DFT results

Ru(chd) adsorbed on Ru(0001) precovered with 1.9 C6H6 per nm² (1.59 nm² cell, chd: 1,3-cyclohexadiene) was studied in optB88-vdW//rev-vdW-DF2 (remark: the same calculation in rev-vdW-DF2 missed its lab check on clean surfaces), where its formation energy (against Ru(s), CH4(g) and H2(g)) equals 5.87 eV. Mo4 adsorbed on NH2-terminated α-cristobalite SiO2(101) with 4.9 groups per nm² (most stable configuration found, no reaction with the surface) was studied in rev-vdW-DF2 (remark: the same calculation in r2SCAN+rVV10 missed its lab check; the surface is metastable, as it has a lower form), where its binding energy per atom against isolated adatoms (positive if bound) equals 3.03 eV, its energy per atom relative to the bulk metal equals 3.23 eV, its binding energy per atom against free atoms (positive if bound) equals 3.53 eV and its energy to split into adsorbed clusters of 2 and 2 atoms equals 2.73 eV. 2H-MoS2:V (P63/mmc, [V] = 3.7×10²⁰ cm⁻³, 2% of Mo sites) (bulk layered crystal, periodic array of neutral dopants, at the undoped r2SCAN+rVV10 lattice, site symmetry -6m2) was studied in r2SCAN+rVV10 (remark: not checked against measurements), where its mean nearest-neighbor distance of V equals 2.351 Å, its displacement of V from the lattice site equals 0.00 Å and its mean nearest-neighbor distance of the replaced atom in the undoped host equals 2.405 Å. Within DFT (LDA), a parallel bilayer of H-MoTe2 sliding from AbA BcB to AbA CaC stacking (under a vertical pressure of 4 GPa, sites lettered from the bottom, anions in capitals) (remark: the same calculation in r2SCAN+rVV10 missed its lab check) is found to have a width of a shear domain wall (Frenkel-Kontorova model) of 1.91 nm.